We ran HSE06 on r2SCAN geometries on a Zn atom (bonded to 4 O at 1.91 to 2.08 Å) in amorphous InGaZnO4 cooled from the melt at 270 K/ps (non-defective cell, melt-quench realization 6) (remark: such values missed their lab check; a learned potential made the glass; the sign means little, as η is near 1) and found that its ⁶⁷Zn quadrupolar coupling constant C_Q is -19.5 MHz.